DFT results

When Zr2CsN3 in I4/mmm is calculated with r2SCAN meta-GGA, the magnetic moment is 0.00 μB per atom.
When ReW5Si in P4/nmm is calculated with r2SCAN meta-GGA, the magnetic moment is 0.00 μB per atom.
We ran r2SCAN meta-GGA on OsRb2O5 in Pnma and found that its magnetic moment is 0.00 μB per atom.
When SnPt4 in P4/m is calculated with DFT (PBEsol), the magnetic moment is 0.00 μB per atom.
We ran r2SCAN meta-GGA on Hf3N4 in C2/c and found that its magnetic moment is 0.00 μB per atom.
We ran r2SCAN meta-GGA on Ga2Cu6Sc2Ba3O5 in Pmm2 and found that its magnetic moment is 0.00 μB per atom.
When ScSb2Te2 in R-3m is calculated with r2SCAN+rVV10, the magnetic moment is 0.00 μB per atom.
We ran r2SCAN meta-GGA on AuHf2B3 in P-3m1 and found that its magnetic moment is 0.00 μB per atom.
We ran r2SCAN meta-GGA on AcPb2Br2F5 in C2/m and found that its magnetic moment is 0.00 μB per atom.
We ran r2SCAN meta-GGA on CaN9 in I422 and found that its magnetic moment is 0.00 μB per atom.
When Hf3CaN4 in P6_3/mmc is calculated with r2SCAN meta-GGA, the magnetic moment is 0.00 μB per atom.
We ran r2SCAN meta-GGA on Sc2TcSi2 in P4/mbm and found that its magnetic moment is 0.00 μB per atom.
We ran r2SCAN+rVV10 on GeSb2O6 in P312 and found that its magnetic moment is 0.00 μB per atom.
We ran DFT (PBEsol) on ZnPdBa in P6_3/mmc and found that its magnetic moment is 0.00 μB per atom.
When Sc35GeN32 in P4mm is calculated with r2SCAN meta-GGA, the magnetic moment is 0.00 μB per atom.
When NbAgO3 in R3c is calculated with DFT (PBEsol), the magnetic moment is 0.00 μB per atom.
When ScGeS in P4/nmm is calculated with r2SCAN meta-GGA, the magnetic moment is 0.00 μB per atom.
When Cu29S4 in P4mm is calculated with r2SCAN+rVV10, the magnetic moment is 0.00 μB per atom.
When AlN in Pbca is calculated with r2SCAN meta-GGA, the magnetic moment is 0.00 μB per atom.
We ran r2SCAN+rVV10 on Mn2AlN3 in P3m1 and found that its magnetic moment is 0.00 μB per atom.
When NaAlGe in P4/nmm is calculated with r2SCAN meta-GGA, the magnetic moment is 0.00 μB per atom.
We ran r2SCAN meta-GGA on ReUB4 in P-6 (remark: the magnetic order is undecided) and found that its magnetic moment is 0.00 μB per atom.
We ran DFT (PBEsol) on Na7O2(PO4) in Cm and found that its magnetic moment is 0.00 μB per atom.
When MgBa2Cl6 in P-3 is calculated with r2SCAN+rVV10, the magnetic moment is 0.00 μB per atom.